Calculated properties

We ran r²SCAN on the Sr–vacancy complex (Sr_{Hf}–V_{O}) in m-HfO2 (minimum-energy configuration at every charge state) (remark: not checked against measurements) and found that its defect relaxation volume for q = 0 is 8.2 Å^3, its dE_f/dε for biaxial strain in the (001) plane, tension positive, q = 0 is -158 meV/% and its ∂E_form/∂ε for [100] uniaxial loading with free lateral relaxation, tensile strain positive, charge 0 is -37 meV/%. When the band of the antisymmetric Si-O stretch of O bonded to two Si (one mode per cell) at the reacting site before the step O-SiMe3* + HfCl4 → O-HfCl3* + SiMe3Cl (earlier: SiMe3(NMe2) binds at O-H and loses NMe2 as HNMe2) on α-cristobalite SiO2(101) with a single-silanol density of 4.9 nm⁻² (A_cell = 1.6 nm²) is calculated with PBEsol (remark: such values missed their lab check in r2SCAN+rVV10), the harmonic frequency is 1056 cm-1.